Simulation summary

Formula & Symmetry & Functional & Colour CIELAB (L*) & Colour CIELAB (a*) & Colour CIELAB (b*) & Colour CIELAB (C*) \\
\hline
LaPd2Sb2 & P4/nmm, no. 129 & DFT (r2SCAN) & 75 & -2 & 3 & 4 \\
Sc2IrPt & Fm-3m, no. 225 & DFT (r2SCAN) & 75 & 9 & 31 & 32 \\
La4IrPtSe2 & P2/m & r²SCAN+rVV10 & 58 & -3 & -12 & 13 \\
Ba2Pt4Sb3As & P-4m2, no. 115 & DFT (r2SCAN) & 74 & 2 & 13 & 13 \\
MgRuGe4 & I4/mcm, no. 140 & DFT (r2SCAN) & 80 & 2 & 0.00 & 2 \\
Sc2AgAl9 & P4/mmm & DFT (r2SCAN) & 86 & 0.00 & 0.00 & 0.00 \\
Ba2Au3Sn6 & P-62m & DFT (r2SCAN) & 80 & 2 & -1 & 2 \\
YRuAl11 & C2/m, no. 12 & DFT (r2SCAN) & 86 & 2 & 0.00 & 2 \\
NdPt2Si2 & P4/nmm, no. 129 & DFT (r2SCAN) & 71 & 0.00 & 8 & 8 \\
SrIn6Sn2 & P4/mmm & DFT (r2SCAN) & 90 & 0.00 & 0.00 & 0.00 \\
TiCoCuIn & F-43m, no. 216 & DFT (r2SCAN) & 72 & -1 & 1 & 1 \\
Pt4GaSi3 & Pm, no. 6 & DFT (r2SCAN) & 73 & 1 & -4 & 4 \\
Sr3Zn4In2 & C2/m, no. 12 & DFT (r2SCAN) & 81 & -1 & 12 & 12 \\
Ag6InBi & Pmm2, no. 25 & DFT (r2SCAN) & 86 & 1 & 6 & 6 \\
Sr2LaAu3 & Cmmm, no. 65 & DFT (r2SCAN) & 81 & -7 & 46 & 47 \\
TiTaAlC & P-6m2 & DFT (r2SCAN) & 71 & 4 & -1 & 4 \\